Computed values

| Formula | System | Method | Remark | Result |
|---|---|---|---|---|
| gaseous GeMe3(OAc)⁻ | doublet, in loosely held pieces, anion of: (acetato)trimethylgermane | ωB97X-D3(BJ) | the ion is at best metastable | minimum internuclear distance r$_{min}$(Ge–C) 1.962 angstrom; minimum internuclear distance r$_{min}$(Ge–O) 3.281 angstrom |
| gaseous GeMe3(OtBu) | - | PBE0-D3(BJ) | - | closest Ge-C separation between the central atom and its ligands 1.937 angstrom; max. Ge-C bond length (central atom to ligand) 1.948 angstrom; Ge-O bond length (central atom to ligand) 1.789 angstrom; central Ge atomic charge from intrinsic atomic orbitals 1.20 e; Bader charge of the central Ge atom 1.83 e |
| gaseous GeMe4⁺ | doublet, cation of: tetramethylgermane | ωB97X-D3(BJ) | - | shortest centre–ligand Ge–C bond distance 1.920 angstrom; max. central atom-ligand distance d(Ge-C) 2.355 angstrom; C-Ge-C bond angle (min.) 98 deg; θ$_{max}$(C–Ge–C) 118 deg |
| gaseous GeMe2(vinyl) | name: dimethyl(vinyl)germanium | ωB97X-D3(BJ) | - | shortest centre–ligand Ge–C bond distance 1.936 angstrom; max. central atom-ligand distance d(Ge-C) 1.960 angstrom; C-Ge-C bond angle (min.) 110 deg; θ$_{max}$(C–Ge–C) 111 deg |
| gaseous GeMe2(OMe)⁻ | singlet, anion of: methoxodimethylgermanium | ωB97X-D3(BJ) | - | shortest centre–ligand Ge–C bond distance 2.023 angstrom; max. central atom-ligand distance d(Ge-C) 2.040 angstrom; distance between Ge and O 1.906 angstrom; carbon–germanium–carbon angle 95 deg; smallest C–Ge–O valence angle 93 deg; max. bond angle C-Ge-O 96 deg |
| gaseous GeCpMe3⁺ | doublet, cation of: (cyclopentadienyl)trimethylgermane | ωB97X-D3(BJ) | - | shortest centre–ligand Ge–C bond distance 1.933 angstrom; max. central atom-ligand distance d(Ge-C) 3.648 angstrom; C-Ge-C bond angle (min.) 114 deg; θ$_{max}$(C–Ge–C) 115 deg; ∠(C–Ge–Cp)_min 82 deg; ∠(C–Ge–Cp)_max 114 deg |